DFT results

r²SCAN run on cubic AlIr2Li (space group Fm-3m) finished: formation energy = -0.59 eV/atom